Calculations on bis(ethylcyclopentadienyl)ruthenium adsorbed on a full inhibitor layer of (dimethylamino)trimethylsilane (bound by SiMe3(NMe2) + H* → SiC3H9* + C2H7N; 2.8 per nm²) on Cu2O(100) with a bridging OH density of 5.6 nm⁻², as a model of the native oxide on Cu (10 Pa gas pressure, 1.43 nm² cell) with transition-state theory on rev-vdW-DF2//r2SCAN+rVV10 (remark: not checked against measurements; with estimated vibrations) yield a log₁₀ of the equilibrium fractional surface coverage of the undissociated molecule at 250 °C, reactions excluded of -9.1.
Calculations on an ordinary bond between two Si atoms near the boundary between SiO2 and Si0.5Ge0.5(001) epitaxially strained to Si (1.6 Å into the Si0.5Ge0.5 from interface 1, total charge 0, reaction: Si-Si + HF → Si-F + H-Si) with r2SCAN+rVV10 (remark: one path at one site in one model; the products have a lower arrangement; not checked against measurements) yield an energy change from the isolated neutral site and gaseous HF to the final state of -0.30 eV.